## zinc-blende InP (F-43m), W on In's site
DD-RSH-CAM results
distance from the W atom to its nearest neighbour, P (charge +1): 2.38 Å
displacement of the W atom from the lattice site (charge +1): 0.05 Å
distance from the W atom to its nearest neighbour, P (charge 0): 2.36 Å
displacement of the W atom from the lattice site (charge 0): 0.02 Å